Computed values

Task: estimate the LDA result for a (0 0 1)-oriented orthorhombic Mg2LaNi surface (#63) (8.2 Å slab) (remark: doubtful: it includes the strain energy of another functional's geometry).
Answer: surface energy σ 1.08 J m⁻²

Q: What does LDA (VWN) give for the (0001) surface of hcp Ru (P63/mmc) (17.0 Å film) (remark: doubtful: it includes the strain energy of another functional's geometry)?
A: The surface energy σ is 3.20 J m⁻².

Q: What does MACE-MPA-0 (machine-learned potential) give for the (110) surface of tetragonal CrB (I41/amd) (4.1 Å film)?
A: The surface energy σ is 3.09 J m⁻².

Q: What does PBE give for the (10-10) surface of wurtzite CdTe (P63mc) (11.9 Å film) (remark: doubtful: it includes the strain energy of another functional's geometry)?
A: The surface energy σ is 0.24 J m⁻².

Q: What does PBEsol give for a (1 1 0)-oriented rutile GeO2 surface (12.5 Å slab)?
A: The surface energy σ is 1.02 J m⁻².

Q: What does PBEsol give for a (1 1 0)-oriented orthorhombic Ru2CoNi surface (#47) (4.2 Å slab)?
A: The surface energy σ is 2.39 J m⁻².

Q: What does PET-MAD-S 1.6 (machine-learned potential) give for a (0001)-oriented beta-Sn3N4 surface (8.7 Å slab)?
A: The surface energy σ is 1.73 J m⁻².

Task: estimate the PBEsol result for the (11-20) surface of VC (P-6m2) (8.4 Å film).
Answer: surface energy σ 2.81 J m⁻²
In experiments on VC (Fm-3m), the mean surface energy is 1.35 J/m².

Q: What does PBEsol give for a (1 0 0)-oriented orthorhombic Ni2GeSi surface (#31) (6.7 Å slab)?
A: The surface energy σ is 1.90 J m⁻².

Task: estimate the PET-OMat-S (machine-learned potential) result for a (1 0 0)-oriented tetragonal CoNi2Si6 surface (#139) (5.7 Å slab).
Answer: surface energy σ 1.45 J m⁻²

Task: estimate the PBEsol result for a (10-10)-oriented hexagonal TiN surface (#194) (7.6 Å slab).
Answer: surface energy σ 2.48 J m⁻²

Q: What does MS2 give for the (11-20) surface of Cd5S3Se2 (R3m) (4.3 Å film) (remark: doubtful: it includes the strain energy of another functional's geometry)?
A: The surface energy σ is 0.31 J m⁻².

Task: estimate the r2SCAN+rVV10 result for a (1 0 0)-oriented tetragonal In5PAs4 surface (#82) (4.8 Å slab) (remark: doubtful: it includes the strain energy of another functional's geometry).
Answer: surface energy σ 1.06 J m⁻²

Q: What does PBEsol give for a (1 0 0)-oriented monoclinic NbW2Mo3 surface (#12) (9.5 Å slab)?
A: The surface energy σ is 3.99 J m⁻².

Task: estimate the PBE result for a (11-20)-oriented rhombohedral AgCuBr2 surface (#160) (8.4 Å slab).
Answer: surface energy σ 0.03 J m⁻²

Q: What does PBE give for the (11-20) surface of AgCrTe2 (R3m) (6.2 Å film)?
A: The surface energy σ is 0.35 J m⁻².

Task: estimate the LDA result for a (0 0 1)-oriented scheelite-type CaZnF4 surface (5.5 Å slab).
Answer: surface energy σ 0.90 J m⁻²

Task: estimate the PBEsol result for a (1 0 0)-oriented monoclinic WMoSi4 surface (#12) (11.7 Å slab).
Answer: surface energy σ 2.73 J m⁻²

Task: estimate the PBEsol result for the (110) surface of B2 FeCo (Pm-3m) (5.9 Å film).
Answer: surface energy σ 2.69 J m⁻²

Task: estimate the MEAM (force field) result for a (3 1 1)-oriented fcc Ni surface (8.3 Å slab).
Answer: surface energy σ 2.01 J m⁻²
In experiments on Ni (Fm-3m), the mean surface energy is 1.9 J/m² (solid-vapour, near melting point).

Q: What does PET-OMat-S (machine-learned potential) give for a (1 1 0)-oriented orthorhombic ScZrGa2 surface (#47) (9.6 Å slab)?
A: The surface energy σ is 1.16 J m⁻².

Task: estimate the PBEsol result for the (001) surface of rock-salt CsCl (Fm-3m) (13.8 Å film).
Answer: surface energy σ 0.10 J m⁻²

Task: estimate the PBE result for a (1 0 1)-oriented tetragonal Ni2B surface (#140) (8.0 Å slab) (remark: doubtful: it includes the strain energy of another functional's geometry).
Answer: surface energy σ 2.24 J m⁻²

Q: What does PBE give for a (11-20)-oriented rhombohedral Zn5S3Se2 surface (#160) (7.7 Å slab) (remark: doubtful: it includes the strain energy of another functional's geometry)?
A: The surface energy σ is 0.32 J m⁻².

Q: What does LDA give for a (0 1 0)-oriented orthorhombic NbMo surface (#65) (18.2 Å slab) (remark: doubtful: it includes the strain energy of another functional's geometry)?
A: The surface energy σ is 2.80 J m⁻².

Task: estimate the r2SCAN+SOC result for the (10-10) surface of PtBi2 (P31m) (5.8 Å film) (remark: doubtful: it includes the strain energy of another functional's geometry).
Answer: surface energy σ 0.66 J m⁻²

Q: What does LAK give for a (1 0 0)-oriented tetragonal InGa2B2P5 surface (#119) (7.2 Å slab) (remark: doubtful: it includes the strain energy of another functional's geometry)?
A: The surface energy σ is 0.78 J m⁻².

Q: What does PBE give for the (0001) surface of CdIn3 (P63/mmc) (10.8 Å film)?
A: The surface energy σ is 0.30 J m⁻².

Q: What does revPBE give for a (0 1 0)-oriented orthorhombic CoNiGeSi surface (#26) (17.5 Å slab) (remark: doubtful: it includes the strain energy of another functional's geometry)?
A: The surface energy σ is 1.87 J m⁻².

Task: estimate the PET-OMat-S (machine-learned potential) result for the (11-20) surface of KO3Br (R3m) (8.9 Å film).
Answer: surface energy σ 0.11 J m⁻²

Q: What does PET-OMAD-S (machine-learned potential) give for the (010) surface of InTe (C2/m) (8.8 Å film)?
A: The surface energy σ is 0.25 J m⁻².

Task: estimate the MACE-MPA-0 (machine-learned potential) result for the (0001) facet of geikielite (MgTiO3) (#148) (4.6 Å slab) (remark: doubtful).
Answer: surface energy σ 1.13 J m⁻²